Simulation summary

When a 2D sheet of rhombohedral Ga2SeS [R3m] (1-layer-thick film) is calculated with DFT (PBE) (remark: doubtful), the electron affinity χ is 3.40 eV. We ran PBE0@PBE on tetragonal K2PtH4(100) [I4/mmm] (t_film = 8.5 Å) and found that its calculated band-gap energy is 4.66 eV. We ran DFT (PBEsol) on the O_i^0 defect in cubic CdZnIn4O8 [F-43m] (28-atom simulation cell) and found that its max. displacement of host atoms is 0.719 Å. When monoclinic GeSiO4(100) [C2/m] (t_film = 13.1 Å) is calculated with HSE06@PBE, the ionisation energy is 7.80 eV.